DFT results

strained cells' levels (r2SCAN, without spin-orbit coupling) gives PbBi2Te4 [R-3m] (temperature: 600, bands: hse06, carriers: holes, doping: 19) a holes' deformation potential of 4.5 eV. strained cells' levels (r2SCAN, without spin-orbit coupling) gives Cu2WSe4 [I-42m] (temperature: 600, bands: hse06, carriers: holes, doping: 19) a holes' deformation potential of 1.1 eV. strained cells' levels (r2SCAN, without spin-orbit coupling) gives MgHg2ZnTe4 [I-42m] (temperature: 600, bands: hse06, carriers: holes, doping: 19) a holes' deformation potential of 1.9 eV. strained cells' levels (r2SCAN, without spin-orbit coupling) gives CaPb4Se5 [R-3m] a holes' deformation potential of 3.2 eV. strained cells' levels (r2SCAN, without spin-orbit coupling) gives CuSbTe2 (copper antimony ditelluride) [P3m1] (temperature: 300, bands: hse06, carriers: holes, doping: 19) a holes' deformation potential of 2.7 eV. strained cells' levels (r2SCAN, without spin-orbit coupling) gives ZnSb2 [P41212] (temperature: 600, bands: hse06, carriers: holes, doping: 19) a holes' deformation potential of 1.1 eV. strained cells' levels (r2SCAN, without spin-orbit coupling) gives Ag3Sn2Si3P6 [I-43m] (temperature: 600, bands: hse06, carriers: holes, doping: 19) a holes' deformation potential of 3.7 eV. strained cells' levels (r2SCAN, without spin-orbit coupling) predicts that Y2Bi2O7 [P21] has a holes' deformation potential of 1.8 eV.